Computed values

Crystal & Space group & Functional & Result \\
\hline
triclinic C$_{19}$H$_{21}$NO$_3$ & P1, No. 1 & r2SCAN+rVV10 & 2p-projected electron count per N site in the occupied bands 3.4; occupied N 2p band center relative to the valence band maximum -5.12 eV \\
ScHfZr2O & P4/mmm & r2SCAN & perceptual lightness L* 81; redness (a*) 0.00; b* (CIELAB color) -1; colour coordinate C* (CIELAB) 1 \\
monoclinic Ce1 K2 O4 Sr1 & P2/m, No. 10 & r2SCAN & energy separation ΔE to the next valence band 0.15 eV \\
cubic Mn1 Mo1 Nb1 Ti1 & F-43m, No. 216 & r2SCAN & reflectivity at 450 nm 52 %; reflectivity at 550 nm 61 %; reflectivity at 633 nm 64 %; reflectivity at 650 nm 65 % \\
gudmundite (FeSbS) & - & GW (G0W0@r2SCAN) & calculated band gap 0.92 eV \\
monoclinic C$_5$H$_5$BBrF$_4$N & C2/c, No. 15 & r2SCAN with spin–orbit coupling & spin splitting ΔE$_{VB}$ 0.00 meV; linear-in-k valence-band spin-splitting parameter 0.00 eV Å; energy separation of the spin-split conduction bands 0.00 meV; conduction-band spin-splitting coefficient α 0.00 eV Å \\
RbLiSbCl6 & P312 & r2SCAN+rVV10 & average Rb Bader charge 0.89 e; average Li Bader charge 0.91 e; average Sb Bader charge 1.97 e; average Cl Bader charge -0.63 e \\
rhombohedral Ca6 O17 P4 Ra1 & R-3m, No. 166 & r2SCAN & V$_{zz}$ at the Ra nucleus 32.4 ×10²¹ V/m²; η of the EFG at Ra 0.00; V$_{zz}$ at the Ca nucleus 2.52 ×10²¹ V/m²; η of the EFG at Ca 0.80; absolute value of the nuclear quadrupole coupling constant of calcium 2.48 MHz; highest NQR transition frequency for Ca 0.495 MHz \\
tetragonal F4 La2 Se1 & P4$_2$/mnm, No. 136 & r2SCAN & compression modulus 96 GPa \\
triclinic Cu5 Mn2 O10 & P-1, No. 2 & r2SCAN+U & atomic volume 11.6 A^3/atom \\
cubic H1 Rh3 Sn1 & Pm-3m, No. 221 & r2SCAN & optical absorption per unit volume of a small spherical particle in water between 400 and 700 nm 11 μm²/μm³; optical absorption per unit volume of a small spherical particle in water between 700 and 1350 nm 3.4 μm²/μm³ \\
tetragonal C$_{28}$H$_{32}$ClCuN$_8$S$_4$ & I-4, No. 82 & r2SCAN+rVV10 & electron effective mass for density of states calculations 7.2 m0; conduction band effective density of states N$_c$ at 300 K 4.8e+20 cm^-3; energy separation to the next conduction band 0.03 eV; effective mass of a hole (m*$_h$) 29 m0; hole DOS effective mass 8.6 m0; valence-band effective DOS at 300 K 6.4e+20 cm^-3 \\
orthorhombic Sb2 Y1 & Pnma, No. 62 & r2SCAN+rVV10 & average Y Bader charge 1.65 e; average Sb Bader charge -0.82 e \\
tetragonal Bi3 Mg1 Pd4 Sr2 & P-4m2, No. 115 & r2SCAN+rVV10 & density of states at the Fermi energy 0.44 per eV per atom \\
Bi2Te2O7 & C2/m & HSE06 & calculated direct band gap 4.16 eV; calculated E$_g$ (with SOC) 3.40 eV; calculated spin-orbit-corrected direct band-gap energy 3.88 eV \\
orthorhombic Ag1 Zr2 & Cmcm, No. 63 & r2SCAN & density of states at the Fermi energy 1.05 per eV per atom \\